Calculated properties

complex of H with a Ge dangling bond (three Ge neighbors) in the vicinity of the Ge(110)/GeO$_2$ interface, in the germanium, 0.9 Å away from interface 1 / hybrid DFT (HSE06) (remark: one site in one model; a lower structure may be missing; not checked against measurements) / energy released on trapping interstitial hydrogen from 5.9 Å inside the germanium (positive if bound, Fermi energy at the germanium valence band top) 2.08 eV / H binding energy referenced to an interstitial site 5.9 Å inside the Ge (Fermi level at the center of the Ge bandgap, positive if favorable) 2.18 eV / E$_{bind}$ w.r.t. interstitial H lying 5.9 Å into the Ge (ε$_F$ = E$_{CBM}$ of Ge, positive if exothermic) 1.56 eV